We ran GGA-PBEsol on In1 La1 Pb1 Rh2 (#107) and found that its formation energy is -0.37 eV/atom.
When ordered Mg0.5Cd0.5Te (#115) (-2.4% uniaxial strain along [001]) is calculated with GGA-PBEsol, the lowest optical phonon at the zone centre (negative if imaginary) is 41.13 cm⁻¹.
When Cl2 Li5 P1 S4 (#38) (+1% biaxial strain in the (001) plane) is calculated with PET-OMAD-S (machine-learned potential), the volume is 18.3 Å³/atom.
When ordered Sc0.6In0.4N (#166) (+2% uniaxial strain along [0001], other dimensions held) is calculated with GGA-PBEsol, the mean electron effective mass is 0.35 m_e.
We ran PET-MAD-S 1.6 (machine-learned potential) on a free-standing 2D crystal of Mo1 S2 and found that its formation energy is -0.80 eV/atom.
We ran GW (G0W0 from PBEsol) on Li2BiNbO6 (R3) and found that its theoretical smallest direct gap is 2.550 eV.
We ran r²SCAN on cubic perovskite CaHfO3 and found that its theoretical smallest direct gap is 4.536 eV.
When Al1 B4 V1 (#47) (on the lattice of TaAlB4) is calculated with GGA-PBE, the mean distance to the nearest neighbour is 1.972 Å and the mean distance from the V site to its 12 nearest neighbours is 2.414 Å.